First-principles data

Crystal, System, Functional, Remark, Thermodynamic transition level ε(0/-1) relative to the Si valence band maximum [eV], "Ec − E(0/-1), Si [eV]", Fermi level above the amorphous SiO2 VBM at which charge states 0 and -1 have equal formation energy [eV], "Separation between the amorphous SiO2 conduction-band edge and the 0/-1 trap level, EC − Et [eV]"
an O dangling bond (backed by one Si) near the interface of SiO2 on Si(001) under 1.5% biaxial tension, 5.4 Å into the amorphous SiO2 from interface 1, HSE06 hybrid DFT, one site in one model; one charge is only metastable; this method missed its lab check, -0.18, 1.06, 3.69, 3.78